[DFT-r2SCAN] Ba2Ti3O8 in C2/m: volume per atom = 14.4 A^3/atom
[r2SCAN+rVV10] Pr4SbSe3 in Cmmm: volume per atom = 28.6 A^3/atom
[DFT-r2SCAN] Zn2AlO2N (110) surface in Cmc2_1: surface energy γ = 1.57 J/m2
[DFT-r2SCAN] Ti2Si (312) surface in I4/mcm: surface energy γ = 2.35 J/m2
[DFT-r2SCAN] NaMnAs in P4/nmm: net magnetization = 0.00 μ_B/atom
[RPBE] SmMnSi (001) surface in P4/nmm: DFT-RPBE adsorption energy E_ads of N = -0.83 eV
[DFT-r2SCAN] Mg3HfRh4 (113) surface in P4/mmm: work function Φ = 3.99 eV
[DFT-r2SCAN] tetragonal SiS2: compression modulus = 30 GPa